* the gas-phase protolysis Ti(N(CH3)2)2Cl2 + HCl → Ti(N(CH3)2)Cl3 + HN(CH3)2: transition-state theory with Eckart tunneling on PW6B95-D3(BJ)//ωB97X-D3(BJ) (remark: the same calculation in ωB97M-V missed its lab check on rates; overstated, as the saddle lies below the reactants) log10 of the rate constant in cm³ molecule⁻¹ s⁻¹ (100 °C, high-pressure limit) -12.7, log10 of the rate constant in cm³ molecule⁻¹ s⁻¹ (200 °C, high-pressure limit) -12.8, log10 of the rate constant in cm³ molecule⁻¹ s⁻¹ (300 °C, high-pressure limit) -12.9, log10 of the rate constant in cm³ molecule⁻¹ s⁻¹ (400 °C, high-pressure limit) -13.0
* gas-phase reaction RuCl4 + N2H4 → Ru(NH2NH)Cl3 + HCl: transition-state theory with Eckart tunneling on PW6B95-D3(BJ)//ωB97X-D3(BJ) (remark: the same calculation in ωB97M-V missed its lab check on rates; in ωB97M-V at 300 °C it's limited by collisions, so only an upper bound; a ground state's spin is unsure; needs a change of spin, so may be far slower; overstated, as the saddle lies below the reactants) log10 of the rate constant in cm³ molecule⁻¹ s⁻¹ (100 °C, triplet path, high-pressure limit) -9.4, log10 of the rate constant in cm³ molecule⁻¹ s⁻¹ (200 °C, triplet path, high-pressure limit) -9.4, log10 of the rate constant in cm³ molecule⁻¹ s⁻¹ (300 °C, triplet path, high-pressure limit) -9.5, log10 of the rate constant in cm³ molecule⁻¹ s⁻¹ (400 °C, triplet path, high-pressure limit) -9.8
* gas-phase oxidative addition Ru(CH3)Cp(CO) + CH3CH2I → Ru(C2H5)(CH3)CpI(CO): transition-state theory with Eckart tunneling on PBE0-D3(BJ)//ωB97X-D3(BJ) (remark: the same calculation in ωB97M-V missed its lab check on rates; may be far slower at low pressure; backside and radical paths weren't searched) log10 of the rate constant in cm³ molecule⁻¹ s⁻¹ (100 °C, high-pressure limit) -20.7, log10 of the rate constant in cm³ molecule⁻¹ s⁻¹ (200 °C, high-pressure limit) -19.7, log10 of the rate constant in cm³ molecule⁻¹ s⁻¹ (300 °C, high-pressure limit) -19.0, log10 of the rate constant in cm³ molecule⁻¹ s⁻¹ (400 °C, high-pressure limit) -18.5
* gas-phase reaction NbF5 + CH3SH → Nb(CH3S)F4 + HF: transition-state theory with Eckart tunneling on ωB97M-V//ωB97X-D3(BJ) (remark: this method missed its lab check on rates) log10 of the rate constant in cm³ molecule⁻¹ s⁻¹ (100 °C, high-pressure limit) -19.7, log10 of the rate constant in cm³ molecule⁻¹ s⁻¹ (200 °C, high-pressure limit) -18.5, log10 of the rate constant in cm³ molecule⁻¹ s⁻¹ (300 °C, high-pressure limit) -17.6, log10 of the rate constant in cm³ molecule⁻¹ s⁻¹ (400 °C, high-pressure limit) -17.0